DFT results

GGA-PBE predicts that monoclinic MgZn₂O₃ [Cm, monoclinic] has an electron band mass of 0.22 m0.
LDA gives orthorhombic AgAuS [Cmcm, orthorhombic] (remark: doubtful: the gap is so narrow that the bands may be inverted) an electron band mass of 0.06 m0.
PBE+D3(BJ) gives Pb2ZrGeO6 [I4mm] (Amm2 order with 100% unlike pairs) an electron band mass of 0.29 m0.
LDA gives rhombohedral ScZnInO₄ [R3m, rhombohedral] an electron band mass of 0.33 m0.
mBJ predicts that cubic Cs3Sb [Fm-3m] has an electron band mass of 0.48 m0.
PBEsol+D3(BJ) predicts that an isolated sheet of In₄TeSeS₂ has an electron band mass of 0.20 m0.
r²SCAN predicts that Sc2O3 [Pbcn] has an electron band mass of 1.42 m0.
GGA-PBEsol gives orthorhombic bismuth scandate [Pnma, orthorhombic] (+3% uniaxial deformation along [100], cell otherwise fixed) an electron band mass of 0.55 m0.